Calculated properties

| Formula | Space group | Method | Remark | Result |
|---|---|---|---|---|
| AlLi₂Mn₂NiO₈ | C2/m | r2SCAN | - | shear modulus 83 GPa; modulus of elasticity in tension 210 GPa |
| BiNa₇O₁₀Sn₂ | C2 | HSE06 | - | calculated smallest valence-to-conduction band separation at the same k-point 2.17 eV; calculated band gap with SOC 2.10 eV |
| NbO₂ | Pbca | r2SCAN | the magnetic order is undecided | total magnetic moment per atom 0.0 μ_B/atom |
| Ca₆LiNi₃O₁₂ | R3̄ | r2SCAN | - | shear modulus 69 GPa; modulus of elasticity in tension 177 GPa |
| B₂InO₆Sc | R3̄ | r2SCAN | - | cell volume per atom 10 Å3/atom |
| ZnV3O6 | P1 | r2SCAN+U | - | formation energy from the elements -2.3 eV atom⁻¹ |
| H4Si9O16 | I-4 | r2SCAN+rVV10 | - | total magnetic moment per atom 0.0 μ_B/atom |
| Re(NH₃)₂O(OH)₂·2H₂O | C2/m | r2SCAN+rVV10 | - | cell volume per atom 8 Å3/atom |